Simulation summary

Calculations on tellurium incorporated on the sulfur sublattice (site 3 of 5) in Hf2Sn2S5Se3 in Pm, No. 6 (with 10% tellurium) with revPBE0 yield a calculated widest DOS gap near the Fermi level EF of 1.558 eV and a calculated highest occupied to lowest unoccupied eigenvalue gap of 1.558 eV.